monoclinic Li8Ta7MoO24 [Cm, monoclinic] by r2SCAN -> modulus of rigidity 71 GPa, Young modulus 164 GPa
Hf2N2S [P-3m1] by r2SCAN -> modulus of rigidity 88 GPa, Young modulus 227 GPa
monoclinic PrPdAu [C2/m, monoclinic] by r2SCAN -> modulus of rigidity 20 GPa, Young modulus 57 GPa
LaPd6As4 [P-6m2] by r2SCAN -> modulus of rigidity 28 GPa, Young modulus 79 GPa